Computed values

At the r²SCAN level, Cd6Se5Te in Cm (+0.75% biaxial strain in the (010) plane) shows a longest center-to-vertex distance in the Cd coordination polyhedron of 2.829 angstrom and a strain component in the direction normal to (010) of -0.812 %. At the GGA-PBEsol level, Cd₄SSeTe₂ in #6 (-1.2% (001) biaxial strain) shows a longest center-to-vertex distance in the Cd coordination polyhedron of 2.803 angstrom and a strain component in the direction normal to (001) of 1.329 %. At the r²SCAN level, CdHgS2 in Cm (+0.5% uniaxial strain along [100]) shows a longest center-to-vertex distance in the Cd coordination polyhedron of 2.556 angstrom and a mean lateral strain ε_lat of -0.186 %. According to GGA-PBE, ZnCdSn₂O₆ in #8 (under uniaxial strain of -0.75% in the [001] direction) has a longest center-to-vertex distance in the Cd coordination polyhedron of 2.338 angstrom. According to GGA-PBEsol, Cd₂Mn₂SeTe₃ in #8 (+3% (001) biaxial strain) has a longest center-to-vertex distance in the Cd coordination polyhedron of 2.828 angstrom and a strain component in the direction normal to (001) of -3.955 %. According to GGA-PBE, ordered Cd₀.₈Zn₀.₂Te in #44 (-3% (001) biaxial strain) has a longest center-to-vertex distance in the Cd coordination polyhedron of 2.855 angstrom and a strain component in the direction normal to (001) of 3.655 %. According to GGA-PBEsol, Cd₅HgS₆ in #8 (+1.5% (001) biaxial strain) has a longest center-to-vertex distance in the Cd coordination polyhedron of 2.545 angstrom and a strain component in the direction normal to (001) of -1.373 %. At the GGA-PBEsol level, CoCdB₂ in #38 (P = 5 GPa) shows a longest center-to-vertex distance in the Cd coordination polyhedron of 2.942 angstrom and a dilatation ΔV/V of -3.349 %.